Computed values

CeHfN2 (R-3m); DFT-r2SCAN; ΔHf -1.88 eV atom⁻¹
Be2TiN2 (P63/mmc); DFT-r2SCAN; net magnetization 0.00 μB per atom
LaBiAl2O6 (Pmc21); DFT-HSE06; net magnetization 0.00 μB per atom
Sr9Lu3ScGa2O18 (P-3), (2-1-11) surface; DFT-r2SCAN; surface energy σ 1.23 J/m2
Rb8Mo3O12(AsO4) (P-1); DFT-r2SCAN; ρ 3.84 g/cm^3; decomposition energy (negative if stable) 37 meV per atom; cohesive energy 4.63 eV atom⁻¹
calcium disilicide (CaSi2) (P63/mmc); DFT-r2SCAN; net magnetization 0.00 μB per atom
Mg27Te16Se7S4 (R3m); r2SCAN+rVV10; net magnetization 0.00 μB per atom
AgCu4ZnO8 (C2/m), (100) surface; DFT-r2SCAN; surface energy σ 0.21 J/m2
ordered K1.2Li0.8O (P2221); DFT-HSE06; volume 16.6 Å³/atom
AgTe (P-3m1); r2SCAN+D4; theoretical bandgap energy 0.00 eV; vs observed: AgTe (orthorhombic, Pnma): band gap = 0.73 eV
sodium bismuthate(V) (NaBiO3) (P-1); r2SCAN+rVV10; shear modulus μ 28 GPa; E 74 GPa
LiAgF4 (P21/c); r2SCAN+rVV10; net magnetization 0.00 μB per atom
CsMoReO7 (Cc); r2SCAN+U+rVV10; shear modulus μ 16 GPa; E 42 GPa
Se16O31 (C2); G0W0 with the Bethe-Salpeter equation (from r2SCAN); theoretical G0W0+BSE optical gap 3.09 eV; theoretical exciton binding energy included in the optical gap 0.49 eV
ordered Ba0.2Sr0.8O (I4/m); r2SCAN+rVV10; shear modulus μ 54 GPa; E 136 GPa
Zn3BeS4 (Pmn21); DFT-HSE06; theoretical Eg^dir 4.09 eV